rev-vdW-DF2 on r²SCAN+rVV10 geometries gives isolated V atom on a suspended pristine InSe monolayer (remark: the same calculation in r2SCAN+rVV10 missed its lab check; the highest hop lies on one face, not in the crossing) an energy relative to the free atom (at the transition state for passing through) of -1.66 eV.
r²SCAN+rVV10 predicts that one Pt atom on free-standing monolayer 1T-HfSe2 with two Se vacancies, one in each face and as close as they can be (remark: this method missed its lab check; may not be converged; the empty opening is metastable) has an energy relative to the free atom (at the transition state for passing through) of -6.83 eV, an energy relative to bulk Pt (at the transition state for passing through) of -0.72 eV and an energy relative to an adatom on the pristine sheet (at the transition state for passing through) of -2.26 eV.